{"compound": "SiClI* → SiCl* + I* on Ni/Si-terminated NiSi(111)", "method": "harmonic transition-state theory on RPBE//rev-vdW-DF2", "remark": "the saddle has no imaginary mode on a rigid slab; the surface itself rearranges; the barrier may be too low, as DFT didn't follow the whole path", "base-10 logarithm of the per-site reverse rate constant in s⁻¹ at 300 °C and unit coverages": 4.1}